First-principles data

compound, case, theory, remark, C IAO charge (ground state) [e]
SiO₂/4H-SiC stack with (0001) and (000-1) interfaces, C atom (bonded to 3 Si at 1.78 to 1.79 Å; 1.9 Å from the defect's centre; 6.4 Å into the 4H-SiC from the interface at the Si face (0001) of 4H-SiC) at a Si vacancy (charge -2; 5.8 Å into the 4H-SiC from the interface at the Si face (0001) of 4H-SiC) in a stack, DFT-HSE06, one small model of the interface, -1.19